Computed values

| Formula | Space group | Case | experiment | Functional | Remark | Conduction band minimum below the vacuum level [eV] |
|---|---|---|---|---|---|---|
| Al2Si4O10(O2) | P-1 | (001) surface, ending in 2 O over O, from the bulk band edges | - | r2SCAN+rVV10 | - | 3.64 |
| Ba₃SrIrO₆(022̄1) surface | R3̄c, No. 167 | terminated by O (out of BaSrO₂), with Ba, Ir, Ba, O, O, BaSrO₂ and O beneath, from the bulk band edges | - | HSE | - | 1.62 |
| CaIrO3-type magnesium metagermanate(011) surface | - | O-terminated, with O and O beneath, from the bulk band edges | - | r²SCAN | - | 4.99 |
| half-Heusler ThNiSn(100) surface | - | terminated by a half layer of Ni, with ThSn beneath, from the bulk band edges | - | HSE | - | 3.66 |
| B1 silver(I) chloride(100) surface | - | AgCl-terminated, with AgCl beneath, from the bulk band edges | AgCl (Fm-3m): electron affinity = 3 eV | HSE | - | 3.95 |
| orthorhombic zinc silicon nitride(100) surface | Pna2₁, No. 33 | N-terminated, with ZnSi, N and N beneath, from the bulk band edges | - | HSE | - | 2.10 |
| Cd2Zn2Te3Se | C2 | (11-1) surface, ending in Se over CdZn, from the bulk band edges | - | HSE | - | 3.98 |
| Na₂VO(P₂O₇) | P2₁/c, No. 14 | (110)-oriented surface, O-terminated, with O and O beneath, from the bulk band edges | - | r2SCAN+U | - | 4.85 |
| Si₂BP(101) surface | I4̄2d, No. 122 | Si-terminated, with P beneath, from the bulk band edges | - | HSE | - | 4.12 |
| CuCd₂InS₄(110) surface | I4̄2m, No. 121 | CuInS₂-terminated, with S beneath, from the bulk band edges | - | HSE | - | 4.55 |
| Ca3SiO | Imma | (121) surface, ending in 2 Ca over Ca, from the bulk band edges | - | r²SCAN | The ionisation energy lies outside the usual range, so it may be wrong | 1.32 |
| Ba₂LaNbO₆(111̄) surface | C2/m, No. 12 | O-terminated, with 2 Ba beneath, from the bulk band edges | - | r²SCAN | - | 0.43 |
| La₃CrWO₆S₃(101̄0) surface | P6₃/m, No. 176 | terminated by a half layer of Cr, with S beneath, from the bulk band edges | - | r²SCAN | - | 3.30 |
| C2H4O6P2Sn2 | P21/c | (001) surface, ending in Sn over O, HO, H, P, C, O and Sn, from the bulk band edges | - | r2SCAN+rVV10 | - | 0.80 |
| yttrium metaphosphate(101̄) surface | P2₁/m, No. 11 | terminated by 2 O, with 2 O (out of P₂O₂), O, 2 P (out of P₂O₂), PO, 2 O and 2 O beneath, from the bulk band edges | - | r²SCAN | - | 3.55 |
| Ba2PdO3 | Immm | (001) surface, ending in O over Ba, from the bulk band edges | - | HSE | - | 1.58 |
| Sr2ZnAsP | Cmc21 | (010) surface, ending in Sr over P, from the bulk band edges | - | r2SCAN+rVV10 | - | 1.67 |
| strontium zinc tantalate(101̄1) surface | P3̄m1, No. 164 | terminated by a half layer of ZnO₂, with SrO beneath, from the bulk band edges | - | HSE | - | 1.68 |
| Ag3CuIn4Te8 | P-4 | (101) surface, ending in 2 Te over 2 In, from the bulk band edges | - | HSE | - | 4.43 |
| Ba₂InO₃F(102) surface | P4/nmm, No. 129 | O-terminated, with In (out of InO), a half layer of Ba, O, O (out of InO) and F beneath, from the bulk band edges | - | r²SCAN | - | 0.88 |
| SrCaCu(PO₄)₂(010) surface | P1̄, No. 2 | terminated by O (out of SrO), with PO (out of CaPO₂), O, CaO (out of CaPO₂), O, Sr (out of SrO) and Cu beneath, from the bulk band edges | - | HSE | - | 6.20 |
| Y₃CuSiS₇(101̄0) surface | P6₃, No. 173 | S-terminated, with S and Y beneath, from the bulk band edges | - | HSE | - | 3.57 |
| Mg₂NiO₃(101) surface | Immm, No. 71 | MgO-terminated, with NiO beneath, from the bulk band edges | - | HSE | - | 0.31 |
| potassium hydroxide(001) surface | P2₁/c, No. 14 | H-terminated, with O beneath, from the bulk band edges | - | HSE | - | -0.19 |
| rutile NiF2 | P42/mnm | (100) surface, ending in F over Ni, from the bulk band edges | - | r2SCAN+U | - | 4.10 |
| ordered MgSnAs₁.₅P₀.₅(100) surface | C2, No. 5 | terminated by a half layer of As, with MgSn beneath, from the bulk band edges | - | HSE | - | 4.11 |
| NaSr₃TaO₆(112̄0) surface | R3̄c, No. 167 | terminated by 2 Sr, with 2 O beneath, from the bulk band edges | - | r²SCAN | - | -0.48 |
| wurtsalt ZnZrN₂(112̄0) surface | P3m1, No. 156 | ZnZrN₂-terminated, with ZnZrN₂ beneath, from the bulk band edges | - | r²SCAN | - | 1.78 |
| Na2Mn(NH2)4 | P21/c | (10-1) surface, ending in H over H (out of NaNH), NH2 (out of NaN3H3), H, NaN2H (out of NaN3H3), NaN (out of NaNH) and Mn, from the bulk band edges | - | r²SCAN | - | 1.82 |
| NaPTeO₅(101̄) surface | P1̄, No. 2 | Na-terminated, with O beneath, from the bulk band edges | - | HSE | - | 1.32 |
| CaSb₂O₄(601̄) surface | C2/m, No. 12 | terminated by a half layer of Sb, with O, O, O, a half layer of Sb, Ca, a half layer of Sb, O, O, O, O, O, a half layer of Sb and Ca beneath, from the bulk band edges | - | r2SCAN+rVV10 | - | 2.35 |
| lithium ozonide(130) surface | Imm2, No. 44 | O-terminated, with LiO beneath, from the bulk band edges | - | r²SCAN | - | 5.51 |